With HSE12s, we obtain for Sn substituting for Si in CaLaGaSi in Amm2 (1 in 7) a density of states within about 0.4 eV of the Fermi level of 0.408 states/eV per atom. With r2SCAN, we obtain for substitutional Cl on the N site (site 3 of 4) in W<sub>3</sub>Ta<sub>3</sub>C<sub>2</sub>N<sub>4</sub> in P3m1 (1/16 substitution) a density of states within about 0.4 eV of the Fermi level of 0.231 states/eV per atom. With MGGAC, we obtain for infinite-layer SrCuO2 in P4/mmm a density of states within about 0.4 eV of the Fermi level of 0.179 states/eV per atom. Calculations on substitutional S on the N site (site 3 of 3) in VTi<sub>4</sub>C<sub>2</sub>N<sub>3</sub> in R3m (1/12 substitution) with LDA yield a density of states within about 0.4 eV of the Fermi level of 0.388 states/eV per atom.